DFT results

We ran optB88-vdW on RhNiP in P6̄2m, hexagonal and found that its density of states within about 0.2 eV of the Fermi level is 0.481 states/eV per atom.